Computed values

Sr3LaBi4Cu2O12 [P1] by r2SCAN+rVV10 => volume 16 Å³/atom
Co2RuAl3 [P4/mmm] by r²SCAN => magnetic moment 0.0 μB/atom